Computed values

LAK + Boltzmann transport with a constant relaxation time run on C15b Cu₅Zr, after r2SCAN structural relaxation (remark: the same calculation in r2SCAN missed its lab check on Hall coefficients for a constant mean free path; the mean Hall coefficient's sign depends on the scattering that is assumed) finished: low-field Hall coefficient R0 at T = 295 K = -0.660 ×10⁻¹⁰ m³/C
r²SCAN with spin–orbit coupling + Boltzmann transport with a constant relaxation time run on Co₂MoB₄ (Immm), r2SCAN-relaxed structure, a < b < c (remark: the same calculation in r2SCAN missed its lab check on Hall coefficients for a constant mean free path; a component's sign depends on the scattering that is assumed) finished: ordinary low-field Hall coefficient RH for B ∥ a at 295 K (negative for electrons) = 0.136 ×10⁻¹⁰ m³/C, ordinary low-field Hall coefficient RH for B ∥ b at 295 K (negative for electrons) = -0.807 ×10⁻¹⁰ m³/C, weak-field ordinary Hall constant at 295 K for a c-axis field (positive if hole-like) = 0.595 ×10⁻¹⁰ m³/C, directional mean of the ordinary Hall coefficient for ωcτ ≪ 1 at 295 K (RH < 0 for electrons) = -0.025 ×10⁻¹⁰ m³/C
HSE06 + Boltzmann transport with a constant relaxation time run on Sn₅La₂ (Cmmm), geometry optimized at the r²SCAN level, axis convention a < c < b (remark: the same calculation in r2SCAN missed its lab check on Hall coefficients for a constant mean free path; a component's sign depends on the scattering that is assumed; so anisotropic that a polycrystal's value can lie far from the mean) finished: ordinary low-field Hall coefficient RH for B ∥ a at 295 K (negative for electrons) = -0.429 ×10⁻¹⁰ m³/C, ordinary low-field Hall coefficient RH for B ∥ b at 295 K (negative for electrons) = -1.41 ×10⁻¹⁰ m³/C, weak-field ordinary Hall constant at 295 K for a c-axis field (positive if hole-like) = 5.36 ×10⁻¹⁰ m³/C, directional mean of the ordinary Hall coefficient for ωcτ ≪ 1 at 295 K (RH < 0 for electrons) = 1.17 ×10⁻¹⁰ m³/C
HSE06 + Boltzmann transport with a constant mean free path run on Chevrel-phase Mo₆LuSe₈, after r2SCAN structural relaxation (remark: the same calculation in r2SCAN missed its lab check; the mean Hall coefficient's sign depends on the scattering that is assumed; so anisotropic that a polycrystal's value can lie far from the mean) finished: ordinary low-field Hall coefficient RH for B ∥ a at 295 K (negative for electrons) = 9.48 ×10⁻¹⁰ m³/C, weak-field ordinary Hall constant at 295 K for a c-axis field (positive if hole-like) = -30.7 ×10⁻¹⁰ m³/C, directional mean of the ordinary Hall coefficient for ωcτ ≪ 1 at 295 K (RH < 0 for electrons) = -3.91 ×10⁻¹⁰ m³/C
PBEsol + Boltzmann transport with a constant mean free path run on Tl₂Pd₃Se₂ (R3̄m), after r2SCAN structural relaxation (remark: the same calculation in r2SCAN missed its lab check) finished: ordinary low-field Hall coefficient RH for B ∥ a at 295 K (negative for electrons) = 0.303 ×10⁻¹⁰ m³/C, weak-field ordinary Hall constant at 295 K for a c-axis field (positive if hole-like) = -2.13 ×10⁻¹⁰ m³/C, directional mean of the ordinary Hall coefficient for ωcτ ≪ 1 at 295 K (RH < 0 for electrons) = -0.510 ×10⁻¹⁰ m³/C
PBEsol + Boltzmann transport with a constant mean free path run on zirconium silicon telluride (P4/nmm), after r2SCAN structural relaxation (remark: the same calculation in r2SCAN missed its lab check; without dispersion, so weakly bound layers or chains may lie too far apart; so anisotropic that a polycrystal's value can lie far from the mean) finished: ordinary low-field Hall coefficient RH for B ∥ a at 295 K (negative for electrons) = -14.2 ×10⁻¹⁰ m³/C, weak-field ordinary Hall constant at 295 K for a c-axis field (positive if hole-like) = 1.34 ×10⁻¹⁰ m³/C, directional mean of the ordinary Hall coefficient for ωcτ ≪ 1 at 295 K (RH < 0 for electrons) = -9.03 ×10⁻¹⁰ m³/C
LAK + Boltzmann transport with a constant relaxation time run on LiYGa4 (P-6m2), r2SCAN structure (remark: the same calculation in r2SCAN missed its lab check on Hall coefficients for a constant mean free path; the mean Hall coefficient's sign depends on the scattering that is assumed) finished: ordinary low-field Hall coefficient RH for B ∥ a at 295 K (negative for electrons) = 14.9 ×10⁻¹⁰ m³/C, weak-field ordinary Hall constant at 295 K for a c-axis field (positive if hole-like) = 105 ×10⁻¹⁰ m³/C, directional mean of the ordinary Hall coefficient for ωcτ ≪ 1 at 295 K (RH < 0 for electrons) = 45.0 ×10⁻¹⁰ m³/C
PBEsol + Boltzmann transport with a constant relaxation time run on RhZrP (Pnma), r²SCAN geometry, b < a < c setting (remark: the same calculation in r2SCAN missed its lab check on Hall coefficients for a constant mean free path; the mean Hall coefficient's sign depends on the scattering that is assumed) finished: ordinary low-field Hall coefficient RH for B ∥ a at 295 K (negative for electrons) = -106 ×10⁻¹⁰ m³/C, ordinary low-field Hall coefficient RH for B ∥ b at 295 K (negative for electrons) = -52.1 ×10⁻¹⁰ m³/C, weak-field ordinary Hall constant at 295 K for a c-axis field (positive if hole-like) = -21.7 ×10⁻¹⁰ m³/C, directional mean of the ordinary Hall coefficient for ωcτ ≪ 1 at 295 K (RH < 0 for electrons) = -60.0 ×10⁻¹⁰ m³/C
r²SCAN + Boltzmann transport with a constant mean free path run on dinickel germanide (Pnma), r²SCAN geometry, b < a < c setting (remark: this method missed its lab check; the mean Hall coefficient's sign depends on the scattering that is assumed) finished: ordinary low-field Hall coefficient RH for B ∥ a at 295 K (negative for electrons) = -0.377 ×10⁻¹⁰ m³/C, ordinary low-field Hall coefficient RH for B ∥ b at 295 K (negative for electrons) = -1.91 ×10⁻¹⁰ m³/C, weak-field ordinary Hall constant at 295 K for a c-axis field (positive if hole-like) = -0.065 ×10⁻¹⁰ m³/C, directional mean of the ordinary Hall coefficient for ωcτ ≪ 1 at 295 K (RH < 0 for electrons) = -0.782 ×10⁻¹⁰ m³/C
LAK + Boltzmann transport with a constant mean free path run on ScRh6P4 (P-6), r2SCAN structure (remark: the same calculation in r2SCAN missed its lab check; so anisotropic that a polycrystal's value can lie far from the mean) finished: ordinary low-field Hall coefficient RH for B ∥ a at 295 K (negative for electrons) = -4.72 ×10⁻¹⁰ m³/C, weak-field ordinary Hall constant at 295 K for a c-axis field (positive if hole-like) = 2.76 ×10⁻¹⁰ m³/C, directional mean of the ordinary Hall coefficient for ωcτ ≪ 1 at 295 K (RH < 0 for electrons) = -2.23 ×10⁻¹⁰ m³/C
LAK + Boltzmann transport with a constant relaxation time run on AlZrNi₂ (Fm3̄m), after r2SCAN structural relaxation (remark: the same calculation in r2SCAN missed its lab check on Hall coefficients for a constant mean free path; the lattice has imaginary phonons at 295 K in one or more functionals) finished: low-field Hall coefficient R0 at T = 295 K = 0.278 ×10⁻¹⁰ m³/C
PBEsol + Boltzmann transport with a constant relaxation time run on rutile tantalum(IV) oxide, after r2SCAN structural relaxation (remark: the same calculation in r2SCAN missed its lab check on Hall coefficients for a constant mean free path; the lattice has imaginary phonons at 295 K in one or more functionals; so anisotropic that a polycrystal's value can lie far from the mean) finished: ordinary low-field Hall coefficient RH for B ∥ a at 295 K (negative for electrons) = -1.61 ×10⁻¹⁰ m³/C, weak-field ordinary Hall constant at 295 K for a c-axis field (positive if hole-like) = -2.29 ×10⁻¹⁰ m³/C, directional mean of the ordinary Hall coefficient for ωcτ ≪ 1 at 295 K (RH < 0 for electrons) = -1.84 ×10⁻¹⁰ m³/C
HSE06 + Boltzmann transport with a constant relaxation time run on indium metal (I4/mmm), after r2SCAN structural relaxation (remark: the same calculation in r2SCAN missed its lab check on Hall coefficients for a constant mean free path; the mean Hall coefficient's sign depends on the scattering that is assumed) finished: ordinary low-field Hall coefficient RH for B ∥ a at 295 K (negative for electrons) = -0.409 ×10⁻¹⁰ m³/C, weak-field ordinary Hall constant at 295 K for a c-axis field (positive if hole-like) = 0.261 ×10⁻¹⁰ m³/C, directional mean of the ordinary Hall coefficient for ωcτ ≪ 1 at 295 K (RH < 0 for electrons) = -0.186 ×10⁻¹⁰ m³/C
HSE06 + Boltzmann transport with a constant relaxation time run on In₄Rh₂Sc₅ (Pbam), r2SCAN-optimized geometry with lattice parameters c < a < b (remark: the same calculation in r2SCAN missed its lab check on Hall coefficients for a constant mean free path; a component's sign depends on the scattering that is assumed; so anisotropic that a polycrystal's value can lie far from the mean) finished: ordinary low-field Hall coefficient RH for B ∥ a at 295 K (negative for electrons) = 0.480 ×10⁻¹⁰ m³/C, ordinary low-field Hall coefficient RH for B ∥ b at 295 K (negative for electrons) = -0.659 ×10⁻¹⁰ m³/C, weak-field ordinary Hall constant at 295 K for a c-axis field (positive if hole-like) = -2.58 ×10⁻¹⁰ m³/C, directional mean of the ordinary Hall coefficient for ωcτ ≪ 1 at 295 K (RH < 0 for electrons) = -0.918 ×10⁻¹⁰ m³/C
r²SCAN with spin–orbit coupling + Boltzmann transport with a constant relaxation time run on Ru₃LuB₂ (P6/mmm), after r2SCAN structural relaxation (remark: the same calculation in r2SCAN missed its lab check on Hall coefficients for a constant mean free path) finished: ordinary low-field Hall coefficient RH for B ∥ a at 295 K (negative for electrons) = 1.77 ×10⁻¹⁰ m³/C, weak-field ordinary Hall constant at 295 K for a c-axis field (positive if hole-like) = 2.44 ×10⁻¹⁰ m³/C, directional mean of the ordinary Hall coefficient for ωcτ ≪ 1 at 295 K (RH < 0 for electrons) = 1.99 ×10⁻¹⁰ m³/C
PBEsol + Boltzmann transport with a constant mean free path run on Pd₂CaSi₂ (I4/mmm), after r2SCAN structural relaxation (remark: the same calculation in r2SCAN missed its lab check; a component's sign depends on the scattering that is assumed) finished: ordinary low-field Hall coefficient RH for B ∥ a at 295 K (negative for electrons) = 0.299 ×10⁻¹⁰ m³/C, weak-field ordinary Hall constant at 295 K for a c-axis field (positive if hole-like) = 0.669 ×10⁻¹⁰ m³/C, directional mean of the ordinary Hall coefficient for ωcτ ≪ 1 at 295 K (RH < 0 for electrons) = 0.423 ×10⁻¹⁰ m³/C
r²SCAN + Boltzmann transport with a constant relaxation time run on D024 ZrPt3 (P63/mmc), r2SCAN structure (remark: this method missed its lab check on Hall coefficients for a constant mean free path; a component's sign depends on the scattering that is assumed; so anisotropic that a polycrystal's value can lie far from the mean) finished: ordinary low-field Hall coefficient RH for B ∥ a at 295 K (negative for electrons) = 22.5 ×10⁻¹⁰ m³/C, weak-field ordinary Hall constant at 295 K for a c-axis field (positive if hole-like) = 67.0 ×10⁻¹⁰ m³/C, directional mean of the ordinary Hall coefficient for ωcτ ≪ 1 at 295 K (RH < 0 for electrons) = 37.3 ×10⁻¹⁰ m³/C
HSE06 + Boltzmann transport with a constant relaxation time run on α-Bi₂Pd (C2/m), r²SCAN geometry, b < c < a setting (remark: the same calculation in r2SCAN missed its lab check on Hall coefficients for a constant mean free path) finished: directional mean of the ordinary Hall coefficient for ωcτ ≪ 1 at 295 K (RH < 0 for electrons) = 2.27 ×10⁻¹⁰ m³/C
HSE06 + Boltzmann transport with a constant relaxation time run on V2AlC MAX phase (P63/mmc), r2SCAN structure (remark: the same calculation in r2SCAN missed its lab check on Hall coefficients for a constant mean free path; a component's sign depends on the scattering that is assumed; so anisotropic that a polycrystal's value can lie far from the mean) finished: ordinary low-field Hall coefficient RH for B ∥ a at 295 K (negative for electrons) = -2.68 ×10⁻¹⁰ m³/C, weak-field ordinary Hall constant at 295 K for a c-axis field (positive if hole-like) = 0.077 ×10⁻¹⁰ m³/C, directional mean of the ordinary Hall coefficient for ωcτ ≪ 1 at 295 K (RH < 0 for electrons) = -1.76 ×10⁻¹⁰ m³/C
HSE06 + Boltzmann transport with a constant mean free path run on Pd₂MgCa₂ (Immm), r2SCAN-relaxed structure, a < b < c (remark: the same calculation in r2SCAN missed its lab check; the mean Hall coefficient's sign depends on the scattering that is assumed) finished: ordinary low-field Hall coefficient RH for B ∥ a at 295 K (negative for electrons) = 0.714 ×10⁻¹⁰ m³/C, ordinary low-field Hall coefficient RH for B ∥ b at 295 K (negative for electrons) = 0.261 ×10⁻¹⁰ m³/C, weak-field ordinary Hall constant at 295 K for a c-axis field (positive if hole-like) = 0.140 ×10⁻¹⁰ m³/C, directional mean of the ordinary Hall coefficient for ωcτ ≪ 1 at 295 K (RH < 0 for electrons) = 0.371 ×10⁻¹⁰ m³/C
r²SCAN with spin–orbit coupling + Boltzmann transport with a constant mean free path run on TaNiTe2 (Pmna), r2SCAN structure, axes c < b < a (remark: the same calculation in r2SCAN missed its lab check; without dispersion, so weakly bound layers or chains may lie too far apart; so anisotropic that a polycrystal's value can lie far from the mean) finished: ordinary low-field Hall coefficient RH for B ∥ a at 295 K (negative for electrons) = -8.33 ×10⁻¹⁰ m³/C, ordinary low-field Hall coefficient RH for B ∥ b at 295 K (negative for electrons) = 5.81 ×10⁻¹⁰ m³/C, weak-field ordinary Hall constant at 295 K for a c-axis field (positive if hole-like) = -5.58 ×10⁻¹⁰ m³/C, directional mean of the ordinary Hall coefficient for ωcτ ≪ 1 at 295 K (RH < 0 for electrons) = -2.70 ×10⁻¹⁰ m³/C
r²SCAN + Boltzmann transport with a constant relaxation time run on IrLu₃ (Pnma), r2SCAN-optimized geometry with lattice parameters c < a < b (remark: this method missed its lab check on Hall coefficients for a constant mean free path; the mean Hall coefficient's sign depends on the scattering that is assumed) finished: ordinary low-field Hall coefficient RH for B ∥ a at 295 K (negative for electrons) = -3.13 ×10⁻¹⁰ m³/C, ordinary low-field Hall coefficient RH for B ∥ b at 295 K (negative for electrons) = 4.80 ×10⁻¹⁰ m³/C, weak-field ordinary Hall constant at 295 K for a c-axis field (positive if hole-like) = 4.69 ×10⁻¹⁰ m³/C, directional mean of the ordinary Hall coefficient for ωcτ ≪ 1 at 295 K (RH < 0 for electrons) = 2.12 ×10⁻¹⁰ m³/C
PBEsol + Boltzmann transport with a constant mean free path run on Pt₅Se₄ (P2₁/c), r²SCAN geometry, b < a < c setting (remark: the same calculation in r2SCAN missed its lab check) finished: directional mean of the ordinary Hall coefficient for ωcτ ≪ 1 at 295 K (RH < 0 for electrons) = 2.94 ×10⁻¹⁰ m³/C
r²SCAN with spin–orbit coupling + Boltzmann transport with a constant relaxation time run on Zr2Be17 (R-3m), r2SCAN structure (remark: the same calculation in r2SCAN missed its lab check on Hall coefficients for a constant mean free path) finished: ordinary low-field Hall coefficient RH for B ∥ a at 295 K (negative for electrons) = 1.81 ×10⁻¹⁰ m³/C, weak-field ordinary Hall constant at 295 K for a c-axis field (positive if hole-like) = 1.23 ×10⁻¹⁰ m³/C, directional mean of the ordinary Hall coefficient for ωcτ ≪ 1 at 295 K (RH < 0 for electrons) = 1.61 ×10⁻¹⁰ m³/C